DFT results

crystal	case	functional	remark	initial-state Ga 1s binding-energy shift (relative to its element's mean in the defect-free film) [eV]	initial-state Ga 1s binding-energy shift (relative to the same atom without the defect) [eV]
amorphous Ga-Zn-O with Ga:Zn = 1:1	Ga atom (bonded to 4 O; 3.03 Å from the defect) at an O vacancy holding two H (charge +2; as one H on metal and a hydroxyl; the missing O was bonded to 2 Ga and 1 Zn; nearest metals Zn at 1.7 Å, Ga at 1.8 Å, Ga at 3.0 Å, Ga at 3.1 Å and Ga at 3.6 Å)	r²SCAN	not checked against measurements; a learned potential made the glass; includes a lasting rearrangement of the glass; without the cell's charged background, about 0.2 eV higher per unit of positive charge; with the core hole its sign may differ	0.41	0.29